Calculated properties

YScInN3 (space group P3m1, trigonal), ε_[0001] = -1%, uniaxial | GGA-PBEsol (remark: without LO-TO splitting) | highest zone-center phonon 589 cm⁻¹